Computed values

## reaction HfCp2Cl2* + H* → HfCpCl2* + CpH* on Hf/N-terminated HfN(100)
harmonic transition-state theory on rev-vdW-DF2 results
remark: this method missed its lab check on barriers; only an estimate, as no saddle converged
log10 of the backward rate constant in s⁻¹ (300 °C, per site at unit coverages): -2.6

## sphalerite-type Al0.75Sc0.25N with 2.08% Ca occupancy of the cation sites and 2.08% O occupancy of the anion sites, relaxed lattice parameters and positions (zero stress), one Al35Sc12CaN47O SQS, no configurational averaging
r2SCAN+rVV10 results
remark: not checked against measurements
energy relative to the wurtzite phase: 109.1 meV per formula unit